DFT results

WCl2F4 + HCl → WCl3F3 + HF TS (protolysis, gas phase), singlet pathway | ωB97X-D3(BJ) | d(H–F) of the forming bond 1.22 Å | Mayer bond index for the forming H-F bond 0.34
the transition state of the gas-phase protolysis PtF6 + H2O2 → Pt(OOH)F5 + HF, triplet path | ωB97X-D3(BJ) | d(H–F) of the forming bond 0.95 Å | Mayer bond index for the forming H-F bond 0.89
transition state of the gas-phase protolysis MoO2F2 + CH3CH(CH3)OH → MoO2(CH3CH(CH3)O)F + HF, singlet pathway | ωB97X-D3(BJ) | d(H–F) of the forming bond 1.11 Å | Mayer bond index for the forming H-F bond 0.54
product-side complex in the gas-phase protolytic ligand exchange ZrF3I + HI → ZrF2I2 + HF, 2S+1 = 1 | ωB97X-D3(BJ) | distance between the H and F atoms that become bonded in the reaction 0.95 Å | MBO of the H–F bond that forms in the reaction 0.87